compound  space group  case  method  remark  hole effective mass (harmonic mean over directions) [m_0]
C$_2$H$_6$N$_{10}$O$_2$  P$\bar{1}$, triclinic  biaxially strained by -2% in the (001) plane  TASK  doubtful  4.748